First-principles data

Q: What does r²SCAN+rVV10 give for RhSnTe4 (space group C2/m)?
A: The perceptual lightness L* is 76, the a* (CIELAB colour) is 0.00, the CIE b* is -5 and the chroma C* is 5.

Task: estimate the r2SCAN meta-GGA result for Ru2ZnSi (ruthenium zinc silicide) (space group No. 225).
Answer: perceptual lightness L* 63, a* (CIELAB colour) 9, CIE b* -13 and chroma C* 16

Task: estimate the r2SCAN meta-GGA result for ScNb3In2C2 (space group P3m1).
Answer: perceptual lightness L* 77, a* (CIELAB colour) 0.00, CIE b* 2 and chroma C* 2

Task: estimate the r2SCAN meta-GGA result for La4PtAgAu2 (space group R-3m).
Answer: perceptual lightness L* 79, a* (CIELAB colour) -3, CIE b* 16 and chroma C* 16

Q: What does r2SCAN meta-GGA give for CaMgAu2 intermetallic (space group No. 166)?
A: The perceptual lightness L* is 86, the a* (CIELAB colour) is -5, the CIE b* is 3 and the chroma C* is 6.

Q: What does r2SCAN meta-GGA give for Sc4Rh5Ga intermetallic (space group No. 123)?
A: The perceptual lightness L* is 73, the a* (CIELAB colour) is 3, the CIE b* is 14 and the chroma C* is 15.

Task: estimate the r2SCAN meta-GGA result for L10 Ni2FeGa.
Answer: perceptual lightness L* 80, a* (CIELAB colour) -2, CIE b* -1 and chroma C* 3

Task: estimate the r2SCAN meta-GGA result for LaAu2Ga3 (space group P6/mmm).
Answer: perceptual lightness L* 83, a* (CIELAB colour) 3, CIE b* 3 and chroma C* 4